First-principles data

* aqueous [Bi(C2O4)(OH)(H2O)3], pentagonal pyramidal, singlet, ligand bound by 2 carboxyl O; ligand, in any protonation state: oxalate: ωB97M-V/SMD//B3LYP-D4 with no outer waters IAO charge on Bi 1.76 e, oxalate ligand IAO charge -1.54 e, net charge of the coordinated OH group in the intrinsic atomic orbital basis -0.55 e, average IAO charge per water ligand 0.11 e, maximum hydrogen IAO charge 0.428 e